Within rev-vdW-DF2, Ti(N(CH3)2)2Cl2 adsorbed on N/Ti-terminated TiN(100) is found to have a Ti–Cl bond length in the adsorbate of 2.37 Å.